First-principles data

formula	space group	case	theory	remark	result
ferroelectric orthorhombic HfO2	-	Ta_Hf-Y_Hf complex, most stable geometry for each charge state	HSE06	not checked against measurements	relaxation volume ΔV_rel of the +1 charge state, Fermi energy at the valence band edge 4.2 Å3; relaxation volume ΔV_rel of the +1 charge state, Fermi energy at the conduction band edge 5.6 Å3
cubic GaAs	-	Ar_i defect, in the energetically most favorable arrangement on its migration route	r2SCAN	this method missed its lab check	relaxation volume of the defect with charge 0 28.8 Å3
NiSi2	Fm-3m	bound N–vacancy pair, with the vacancy on the Ni site,, nitrogen with 3 Si in its first coordination shell	r2SCAN	rough, from a coarse k-mesh	Ω_rel 1.0 Å3
alpha-Al2O3	R-3c	Mg_Al-V_Al complex, most stable geometry for each charge state	HSE06	the spin is unsure; not checked against measurements	relaxation volume ΔV_rel of the -1 charge state, Fermi energy at the valence band edge 6.6 Å3; relaxation volume ΔV_rel of the -1 charge state, Fermi energy at the conduction band edge -1.6 Å3
cubic BN	-	C_N-C_N complex, most stable geometry for each charge state	DD-r²SCAN	not checked against measurements	relaxation volume ΔV_rel of the -1 charge state, Fermi energy at the valence band edge 4.0 Å3; relaxation volume ΔV_rel of the -1 charge state, Fermi energy at the conduction band edge 3.4 Å3; lower bound over defect orientations of the formation energy change per unit tensile biaxial strain in the (001) plane, charge -1, Fermi level at VBM -200 meV/%; biaxial strain coefficient of the defect formation energy ((001) plane, tensile positive), highest value over all orientations, charge state -1, Fermi energy at the valence-band edge -82 meV/%; dE_f/dε for uniaxial stress ∥ [110] (ε > 0 in tension, q = -1, E_F = E_VBM, min. over orientations) -101 meV/%; maximum strain derivative of the defect formation energy over orientations, uniaxial tension along [110], charge state -1, Fermi level at the VBM 10 meV/%
β-Ga2O3	-	Be_Ga-Mg_Ga complex, most stable geometry for each charge state	r2SCAN	the pair may not be bound; not checked against measurements	relaxation volume ΔV_rel of the -2 charge state, Fermi energy at the valence band edge -3.0 Å3; relaxation volume ΔV_rel of the -2 charge state, Fermi energy at the conduction band edge -17.5 Å3; strain derivative of the defect formation energy, dE_f/dε, for biaxial tension in the (001) plane, q = -2, E_F at the VBM 37 meV/%; strain sensitivity of the charged-state formation energy at the VBM, q = -2, uniaxial tensile stress along [100], signed per unit tensile strain -11 meV/%
ZrSiO4	I41/amd	Al_Si-F_O complex, most stable geometry for each charge state	HSE06	not checked against measurements	relaxation volume of the defect with charge 0 4.3 Å3; biaxial strain coefficient of the formation energy, (001) plane, tensile strain positive, charge state q = 0 -26 meV/%; lowest slope of formation energy vs. tensile strain among defect orientations, uniaxial stress along [100], charge 0 -41 meV/%; rate of change of the formation energy with uniaxial-stress tensile strain along [100], q = 0, highest value over orientations 16 meV/%
tetragonal rutile SnO2	-	Ga_Sn-Sb_Sn complex, most stable geometry for each charge state	HSE06	not checked against measurements	relaxation volume of the defect with charge 0 -7.3 Å3; biaxial strain coefficient of the formation energy, (001) plane, tensile strain positive, charge state q = 0 85 meV/%; ∂E_form/∂ε for [100] uniaxial loading with free lateral relaxation, tensile strain positive, charge 0 18 meV/%
Nb4N3	I4/mmm	interstitial H (H_i) diffusion, (001) in-plane diffusion, highest-lying saddle configuration, hydrogen neighboured by 1 N	r2SCAN	rough, from a coarse k-mesh	Ω_rel 4.5 Å3
wurtzite GaN	-	Li_Ga-S_N complex, most stable geometry for each charge state	DD-r²SCAN	not checked against measurements	relaxation volume of the defect with charge 0 11.8 Å3; biaxial strain coefficient of the formation energy, (001) plane, tensile strain positive, charge state q = 0 -269 meV/%; lowest slope of formation energy vs. tensile strain among defect orientations, uniaxial stress along [100], charge 0 -102 meV/%; rate of change of the formation energy with uniaxial-stress tensile strain along [100], q = 0, highest value over orientations -85 meV/%
wurtzite AlN	-	Ca_Al-Ca_Al complex, most stable geometry for each charge state	DD-r²SCAN	the spin is unsure; not checked against measurements	relaxation volume ΔV_rel of the +1 charge state, Fermi energy at the valence band edge 24.1 Å3; relaxation volume ΔV_rel of the +1 charge state, Fermi energy at the conduction band edge 31.2 Å3; strain derivative of the defect formation energy, dE_f/dε, for biaxial tension in the (001) plane, q = +1, E_F at the VBM -509 meV/%; dE_f/dε for uniaxial stress ∥ [100] (ε > 0 in tension, q = +1, E_F = E_VBM, min. over orientations) -192 meV/%; maximum strain derivative of the defect formation energy over orientations, uniaxial tension along [100], charge state +1, Fermi level at the VBM -164 meV/%
ZnTe	F-43m	Cu on Zn's site, in its lowest form at each charge	DD-r²SCAN	not checked against measurements	relaxation volume of the defect with charge 0 -6.7 Å3; biaxial strain coefficient of the defect formation energy ((001) plane, tensile positive), lowest value over all orientations, charge state 0 -25 meV/%; (dE_f/dε_∥)_max over orientations, (001) biaxial strain, tension positive, q = 0 42 meV/%; lowest slope of formation energy vs. tensile strain among defect orientations, uniaxial stress along [110], charge 0 -13 meV/%; rate of change of the formation energy with uniaxial-stress tensile strain along [110], q = 0, highest value over orientations 21 meV/%
C-type Y2O3	-	Al_Y-N_O complex, most stable geometry for each charge state	DD-r²SCAN	not checked against measurements	relaxation volume of the defect with charge 0 -10.2 Å3
cubic GaP	-	Cd_Ga-H_i complex, most stable geometry for each charge state	r2SCAN	not checked against measurements	relaxation volume of the defect with charge 0 17.7 Å3; biaxial strain coefficient of the formation energy, (001) plane, tensile strain positive, charge state q = 0 -111 meV/%; lowest slope of formation energy vs. tensile strain among defect orientations, uniaxial stress along [110], charge 0 -56 meV/%; rate of change of the formation energy with uniaxial-stress tensile strain along [110], q = 0, highest value over orientations -53 meV/%
alpha-quartz GeO2	-	C_O-V_O complex, in the energetically most favorable arrangement on its migration route	r2SCAN	a rival form or path lies close; not checked against measurements	relaxation volume ΔV_rel of the -2 charge state, Fermi energy at the valence band edge -12.0 Å3; relaxation volume ΔV_rel of the -2 charge state, Fermi energy at the conduction band edge -25.3 Å3
NiSi	Pnma	interstitial P (P_i) diffusion, minimum-energy state with P replacing and expelling an Si atom, at the highest saddle for diffusion within the (001) plane, 4 Ni and 2 Si around P, displaced host Ni	r2SCAN	rough, from a coarse k-mesh	Ω_rel 20.6 Å3
Si2N2O	Cmc21	interstitial Ar, in the lowest form on its migration path	r2SCAN	not checked against measurements	relaxation volume of the defect with charge 0 15.7 Å3
cubic Sc2O3	Ia-3	Al on Sc's site next to N on O's site, in its lowest form at each charge	r2SCAN	the pair may not be bound; not checked against measurements	relaxation volume ΔV_rel of the -1 charge state, Fermi energy at the valence band edge -4.8 Å3; relaxation volume ΔV_rel of the -1 charge state, Fermi energy at the conduction band edge -6.1 Å3; lower bound over defect orientations of the formation energy change per unit tensile biaxial strain in the (001) plane, charge -1, Fermi level at VBM 58 meV/%; biaxial strain coefficient of the defect formation energy ((001) plane, tensile positive), highest value over all orientations, charge state -1, Fermi energy at the valence-band edge 64 meV/%; dE_f/dε for uniaxial stress ∥ [110] (ε > 0 in tension, q = -1, E_F = E_VBM, min. over orientations) 7 meV/%; maximum strain derivative of the defect formation energy over orientations, uniaxial tension along [110], charge state -1, Fermi level at the VBM 37 meV/%
Ge-I	-	S_Ge-V_Ge complex, most stable geometry for each charge state	r2SCAN	-	relaxation volume ΔV_rel of the -1 charge state, Fermi energy at the valence band edge -16.4 Å3; relaxation volume ΔV_rel of the -1 charge state, Fermi energy at the conduction band edge -23.9 Å3; lower bound over defect orientations of the formation energy change per unit tensile biaxial strain in the (001) plane, charge -1, Fermi level at VBM 75 meV/%; biaxial strain coefficient of the defect formation energy ((001) plane, tensile positive), highest value over all orientations, charge state -1, Fermi energy at the valence-band edge 138 meV/%; dE_f/dε for uniaxial stress ∥ [110] (ε > 0 in tension, q = -1, E_F = E_VBM, min. over orientations) 8 meV/%; maximum strain derivative of the defect formation energy over orientations, uniaxial tension along [110], charge state -1, Fermi level at the VBM 127 meV/%
ordered Hf0.5Zr0.5O2	Pc	C_O-La_Zr complex, atomically ordered alloy, global-minimum geometry for each charge state q	HSE06	not checked against measurements	relaxation volume ΔV_rel of the +1 charge state, Fermi energy at the valence band edge 17.0 Å3; relaxation volume ΔV_rel of the +1 charge state, Fermi energy at the conduction band edge 18.7 Å3; strain derivative of the defect formation energy, dE_f/dε, for biaxial tension in the (001) plane, q = +1, E_F at the VBM -406 meV/%; strain sensitivity of the charged-state formation energy at the VBM, q = +1, uniaxial tensile stress along [100], signed per unit tensile strain -258 meV/%
monoclinic ZrO2	-	Ge_Zr-Nb_Zr complex, most stable geometry for each charge state	r2SCAN	not checked against measurements	relaxation volume ΔV_rel of the +1 charge state, Fermi energy at the valence band edge -7.7 Å3; relaxation volume ΔV_rel of the +1 charge state, Fermi energy at the conduction band edge -7.6 Å3; strain derivative of the defect formation energy, dE_f/dε, for biaxial tension in the (001) plane, q = +1, E_F at the VBM 301 meV/%; strain sensitivity of the charged-state formation energy at the VBM, q = +1, uniaxial tensile stress along [100], signed per unit tensile strain 91 meV/%
rhombohedral AlLaO3	R-3c	N_O-Si_Al complex, most stable geometry for each charge state	HSE06	rough, as the host's stress is far from linear; not checked against measurements	relaxation volume ΔV_rel of the +4 charge state, Fermi energy at the valence band edge 15.2 Å3; relaxation volume ΔV_rel of the +4 charge state, Fermi energy at the conduction band edge 9.4 Å3; strain derivative of the defect formation energy, dE_f/dε, for biaxial tension in the (001) plane, q = +4, E_F at the VBM -264 meV/%; dE_f/dε for uniaxial stress ∥ [100] (ε > 0 in tension, q = +4, E_F = E_VBM, min. over orientations) -185 meV/%; maximum strain derivative of the defect formation energy over orientations, uniaxial tension along [100], charge state +4, Fermi level at the VBM 36 meV/%
diamond cubic Si	-	Sb_Si-Zn_Si complex, most stable geometry for each charge state	r2SCAN	-	relaxation volume of the defect with charge 0 12.9 Å3; biaxial strain coefficient of the defect formation energy ((001) plane, tensile positive), lowest value over all orientations, charge state 0 -125 meV/%; (dE_f/dε_∥)_max over orientations, (001) biaxial strain, tension positive, q = 0 -86 meV/%; lowest slope of formation energy vs. tensile strain among defect orientations, uniaxial stress along [110], charge 0 -79 meV/%; rate of change of the formation energy with uniaxial-stress tensile strain along [110], q = 0, highest value over orientations -17 meV/%
cubic BAs	F-43m	Zr_i defect, in the energetically most favorable arrangement on its migration route	HSE06	not checked against measurements	relaxation volume of the defect with charge 0 28.6 Å3